DFT results

bare TiN(100) versus amorphous SiO2 with 4.1 OH per nm², initial uptake of WF6 after the inhibitor (dimethylamino)trimethylsilane (100 Pa; a layer with a one-molecule gap in each cell wherever it stays), precursor at 10 Pa by transition-state theory on optB88-vdW//r2SCAN+rVV10 (no better than guessing on published processes) (remark: r2SCAN+rVV10 missed its lab check on sticking probabilities; first steps on ideal surfaces, not a film's selectivity; one patch of a glass that a learned potential made; the limits are for a further step that takes 1 s or no time; the slab has a lower form; this approach missed its lab check on selectivity) → lower bound on log10 of the TiN(100):SiO₂ uptake-rate ratio at 250 °C 7.8, upper end of the estimated range of log10 of the TiN(100)-to-SiO₂ uptake rate ratio at 250 °C 10.5